DFT results

When Cu substituting for Si at the Σ5 (310)[001] symmetric tilt grain boundary in fluorite NiSi2 (substituting on the most open Si site, one solute atom per 0.92 nm²) is calculated with DFT-r2SCAN (remark: not checked against measurements), the segregation energy from a substitutional site in bulk NiSi2 (negative if bound) is 1.01 eV.
When amorphous indium zinc oxide (In:Zn = 2:1 in atomic ratio) with interstitial hydrogen (Δμ = 0 relative to ½H2, EF = CBM, sample 6 with 168 atoms) is calculated with HSE06 (relaxed in HSE06) (remark: a learned potential made the glass; not checked against measurements; includes a lasting rearrangement of the glass), the formation energy at the most stable site (charge -1, as a hydroxyl beside two trapped electrons) is 0.40 eV.
We ran DD-PBE0 on an O vacancy in amorphous In-Zn oxide (In:Zn = 5:1) (174-atom sample no. 2) (remark: a learned potential made the glass; not checked against measurements) and found that its long-range migration barrier from the deepest site (charge +2) is 0.93 eV.
When the gas-phase reaction CH3CH2CH2CH2CH3 → CH3CH2CH2CHCH2 + H2 is calculated with r2SCAN-D4//PBE0-D3(BJ) (remark: not checked against measurements), the reaction enthalpy at 298 K is 132.4 kJ/mol.
We ran HSE06 on r2SCAN geometries on an O atom (neighbours Ga at 1.82 Å (which has 3 O), Zn at 1.94 Å (4 O), In at 2.07 Å (5 O); 2.84 Å from the defect) at an O vacancy (charge 0; the missing O was bonded to 2 In and 1 Ga; nearest metals In at 1.7 Å, Ga at 1.7 Å, In at 1.8 Å, Zn at 3.4 Å and In at 3.8 Å) in amorphous InGaZnO4 of low density (4.75 g/cm³) (remark: such values missed their lab check; a learned potential made the glass) and found that its quadrupole coupling C_Q of ¹⁷O is 5.07 MHz and its field-gradient asymmetry η is 0.80.
When CH3C(CH3)NH* → CH3C(CH3)N* + H* on Co/Si-terminated CoSi(100) is calculated with harmonic transition-state theory on r2SCAN+rVV10//rev-vdW-DF2 (remark: the same calculation in rev-vdW-DF2 missed its lab check on barriers; the slab's lower magnetic state isn't used), the log10 of the forward rate constant in s⁻¹ (200 °C) is 3.2, the log10 of the forward rate constant in s⁻¹ (300 °C) is 5.1, the log10 of the forward rate constant in s⁻¹ (400 °C) is 6.5, the log10 of the backward rate constant in s⁻¹ (300 °C, per site at unit coverages) is 4.2 and the log10 of the reaction probability per collision from the gas (300 °C) is 0.0.
We ran r2SCAN+rVV10 on the reaction Hf-O + H2O → Hf-OH + H-O of one molecule with one Hf-O bond in glassy HfAl2O5 (a single bond of length 2.07 Å selected for low TS energy, target Hf bound to 7 O, departing O bound to 2 Al plus 1 Hf at 103° and 104° from the bond) (remark: a learned potential made the glass; other bonds change too; includes a lasting rearrangement of the glass) and found that its zero-point correction to the energy of the molecule beside the bond before it reacts (relative to the free gas and the empty glass) is 0.12 eV.
When Cu-for-N substitution in a suspended h-BN monolayer is calculated with r2SCAN+rVV10 (remark: a lower bound, as the guest's own compounds aren't counted; not checked against measurements), the formation energy when neutral (B-rich, with Cu from fcc Cu) is 6.42 eV and the formation energy when neutral (N-rich, with Cu from fcc Cu) is 9.11 eV.
We ran PBEsol at r2SCAN's lattice on yttrium on the hafnium site next to a hydrogen interstitial in hafnon (hafnium silicate) (charge 0, C1 symmetry, local vibrational mode: the highest of 4, mainly a stretch of O-H) (remark: rough, as the stretch pulls hard on its neighbours) and found that its harmonic wavenumber is 2938 cm-1.
We ran rev-vdW-DF2 on N in place of one Ta atom 0.8 Å below the Si-terminated TaSi2(10-12) surface (N relaxes off the site) (remark: this method missed its lab check on pure metals; a host atom moved far off its site; metastable, as a structure with a displaced host atom lies lower) and found that its substitution energy (N taken from gaseous NH3 minus 3/2 H2, Ta returned to solid Ta) is 2.94 eV and its segregation energy (from the like site 4.2 Å deep, negative if this site is favored) is -1.83 eV.
We ran DFT-PBEsol on AlB2-type magnesium diboride (space group P6/mmm) (remark: not checked against measurements) and found that its Fermi surface area summed over both spins is 34.2 Å⁻², its mean Fermi velocity is 9.29 ×10⁵ m/s and its density of states at the Fermi level is 0.231 states/(eV atom).
We ran harmonic transition-state theory on rev-vdW-DF2 on the reaction Si(CH3)2(N(CH3)2)* → N(CH3)2* + Si(CH3)2* on W(110) (remark: this method missed its lab check on barriers) and found that its log10 of the forward rate constant in s⁻¹ (200 °C) is 7.0, its log10 of the forward rate constant in s⁻¹ (300 °C) is 8.2, its log10 of the forward rate constant in s⁻¹ (400 °C) is 9.0 and its log10 of the backward rate constant in s⁻¹ (300 °C, per site at unit coverages) is 5.5.
We ran transition-state theory on HSE06-D3(BJ)//r2SCAN+rVV10 on the reaction [C6H5N]H* + MoCl5 → [C6H5N]MoCl4* + HCl at a full inhibitor layer of aniline (bound by aniline → C6H6N* + H*; 1.4 per nm²), less one molecule per cell, on dried a-SiO2 with strained, exposed Si sites and 1.4 free OH/nm² (at a gas pressure of 10 Pa, in a 1.45 nm² simulation cell) (remark: not checked against measurements; one patch of a glass that a learned potential made; the slab has a lower form; with estimated vibrations) and found that its log10 of the net rate per site in s⁻¹, ignoring competing reactions (250 °C) is -10.6, its log10 of the net rate per site in s⁻¹, ignoring competing reactions (400 °C) is -8.3 and its log10 of the net rate per site in s⁻¹, ignoring competing reactions (550 °C) is -6.8.
When outward diffusion of O at the Al/Sc-terminated Al3Sc(111) surface (the most weakly bound atom of an adsorbed layer of 4.6 O atoms/nm² (4 per cell), with the others left on the surface, from its most stable site up to 2.15 Å deep to that on the surface) is calculated with BEEF-vdW on rescaled rev-vdW-DF2 geometries (remark: not checked against measurements), the overall barrier (without zero-point energy) is 0.08 eV.
We ran ωB97X-D3(BJ) on gaseous Ti(SMe)4⁺ (doublet, rearranged, cation of: tetrakis(methanethiolato)titanium) and found that its zero-point energy is 4.288 eV.
We ran rev-vdW-DF2 on an ordered monolayer of the thiol C6H6S (R-SH → RS* + H*, R = phenyl, H* on a surface anion) on bare monoclinic ZrO2(-111) (4.51 molecules per nm², 2 per cell) (remark: this kind of calculation missed its lab check; protons moved, so the layer isn't quite the equation's product) and found that its monolayer thickness (from the uncoated surface's top atom to the molecules', not counting H) is 5.1 Å.
We ran HSE06 ΔSCF on r2SCAN+rVV10 geometries on a Cl atom (in AlCl2; bonded to Al; one of 2 alike) of the adsorbed product of the step Si-H* + AlCl3 → Si-AlCl2* + HCl on hydrogen-passivated Si(100)-2×1 surface with a single H on every dimer atom (adsorbed at an areal density of 0.85/nm²) (remark: not checked against measurements; the product may have lower forms) and found that its core-level Cl 2p3/2 binding-energy shift (relative to Cl bonded to Al in gaseous AlCl3) is -2.21 eV.
We ran B3LYP-D4/C-PCM with 12 explicit outer waters on the [Fe(C2H5O7P2)(OH)(H2O)3]⁻ anion in water (octahedral, sextet, ligand bound by 2 phosphoryl O, protonated at alcohol O and phosphoryl O; ligand, in any protonation state: 1-hydroxyethane-1,1-diphosphonate) and found that its mean bond length from Fe to the ligand's phosphoryl O is 1.970 Å, its mean bond length from Fe to hydroxide is 1.905 Å, its mean bond length from Fe to water is 2.162 Å, its number of hydrogen bonds donated to the outer waters is 5 and its number of hydrogen bonds accepted from the outer waters is 11.
We ran LAK on r2SCAN geometries on an O atom (bonded to 4 In; to 3 In without the defect; 2.47 Å from the defect) at an O vacancy (charge +2; the missing O was bonded to 2 In and 1 Ga; nearest metals In at 2.1 Å, In at 2.2 Å, Ga at 2.2 Å, In at 3.2 Å and In at 3.9 Å) in amorphous In-Ga-Zn-O (In:Ga:Zn = 4:1:1) (remark: such values missed their lab check; a learned potential made the glass) and found that its quadrupole coupling C_Q of ¹⁷O is 2.70 MHz.
When a Ga atom (bonded to 4 O; 3.69 Å from the defect) at an O vacancy holding one H (charge +1; as H on metal; the missing O was bonded to 3 Ga; nearest metals Ga at 1.8 Å, Ga at 2.0 Å, Ga at 2.3 Å, Ga at 3.1 Å and Ga at 3.2 Å) in amorphous Ga2O3 is calculated with DFT-r2SCAN (remark: such values missed their lab check; a learned potential made the glass), the quadrupole coupling C_Q of ⁷¹Ga is -16.6 MHz and the field-gradient asymmetry η is 0.70.
When the reaction Mo(N(CH3)2)2* → Mo(CH3NCH2)(N(CH3)2)* + H* on Si-terminated hexagonal MoSi2(10-11) is calculated with harmonic transition-state theory on r2SCAN+rVV10//rev-vdW-DF2 (remark: the same calculation in rev-vdW-DF2 missed its lab check on barriers; the barrier may be too low, as DFT didn't follow the whole path), the log10 of the forward rate constant in s⁻¹ (200 °C) is 5.4, the log10 of the forward rate constant in s⁻¹ (300 °C) is 6.7, the log10 of the forward rate constant in s⁻¹ (400 °C) is 7.7 and the log10 of the backward rate constant in s⁻¹ (300 °C, per site at unit coverages) is 4.5.
We ran LC-ωPBE-D3(BJ)/SMD//B3LYP-D4 on the aqueous cleavage of the Sc-O bond of Sc(OH)F(H2O)-OSc(OH)2(H2O) (a cluster model of Sc2O3) by acid hydrolysis with H3O⁺ (3 further explicit waters, etchant at 1 mol/L, hydrolysis) (remark: this method missed its lab check; the change with temperature is unreliable; the metal has fewer neighbors than in many solids, so may react far more easily than its film; the metal may hold too few waters; ωB97M-V's barriers on metals are below measured ones; forms with a further bridge, which can be much lower, were left out) and found that its log10 of the Eyring rate per bond in s⁻¹ (80 °C, 1 mol/L of etchant) is 4.1 and its log10 of the Eyring rate per bond in s⁻¹ (160 °C, 1 mol/L of etchant) is 5.4.
We ran r2SCAN on r2SCAN+rVV10 geometries on the (10-10)-plane 180° domain wall of wz-Al0.870Sc0.130N (inversion domain boundary of zigzag IDB* type, one randomly generated alloy arrangement with 216 sites) (remark: not checked against measurements) and found that its wall energy is 200 mJ/m² and its mean barrier for the wall to move one step, held flat is 504 mJ/m².
When a Zn atom (bonded to 4 O; 3.57 Å from the defect) at interstitial H (charge +1; as a hydroxyl; nearest metals In at 2.5 Å, In at 2.7 Å, In at 2.7 Å, In at 2.9 Å and Ga at 2.9 Å) in amorphous In-Ga-Zn-O (In:Ga:Zn = 3:2:1) is calculated with DFT-r2SCAN (remark: such values missed their lab check; a learned potential made the glass), the quadrupole coupling C_Q of ⁶⁷Zn is 21.1 MHz and the field-gradient asymmetry η is 0.49.